First-principles data

* interstitial Mo atom in a-SiOₓ (x = 1.5), charge 0, mean over cells: r2SCAN meta-GGA (remark: the glass is a bond-switching model; an electronic state is unsure) deformation energy of the glass at the diffusion transition state 5.11 eV